Simulation summary

compound & system & method & remark & log10 of the uptake rate on hydroxylated Si over that on SiOCH (150 °C) & log10 of the uptake rate on hydroxylated Si over that on SiOCH (250 °C) & log10 of the uptake rate on hydroxylated Si over that on SiOCH (350 °C) \\
\hline
Si(100)-(2×1), with one OH and one H on each dimer, and every OH on the same side of the row versus methylated amorphous SiO2 (a model of SiOCH), with 2.8 Si-CH3 and 1.4 OH per nm² & initial uptake of bis(ethylcyclopentadienyl)ruthenium after the inhibitor (dimethylamino)trimethylsilane (100 Pa; a full layer wherever it stays), precursor at 10 Pa & transition-state theory on ωB97M-V//r2SCAN+rVV10 (no better than guessing on published processes) & r2SCAN+rVV10 missed its lab check on sticking probabilities; first steps on ideal surfaces, not a film's selectivity; one patch of a glass that a learned potential made; the slab may have a lower form; this approach missed its lab check on selectivity; uptake on hydroxylated Si may be too low & -50.8 & -41.8 & -35.4 \\